Computed values

Within r²SCAN+rVV10, the etch step H(g) → H (on its neighbour Si), with the surface's Si-Si parted (the first reaction of H• near the Si-Si back bond of (*Si)2(*SiF)SiF) on Si(100)-(2×1), with one F on each dimer atom (1.18 nm² cell) (remark: this method missed its lab check on barriers; another bond may react more easily; no saddle was found; semilocal DFT tends to lower or remove radicals' barriers) is found to have an activation barrier (from the start of the path) of 0.00 eV.
The etch step (*N)2(*NH)Ti(NH2) + HF(g) + H2O(g) → (*N)2(*NH)TiF + H2O(g) + NH3(g) (HF replacing NH2, with H2O as the proton's relay; Ti in place of the reacting Si atom) on β-Si3N4(0001) with surface group densities of 6.0 nm⁻² for NH2 and 6.0 nm⁻² for NH (lateral cell size: 1.50 nm²) was studied in r²SCAN+rVV10 (remark: this method missed its lab check on barriers), where its activation barrier (from the adsorbed state) equals 0.11 eV, its transition-state energy (relative to the separated reactants) equals -1.27 eV, its reverse barrier (from an intermediate) equals 0.93 eV and its overall barrier (largest rise from any state to a later one, desorption included) equals 0.84 eV.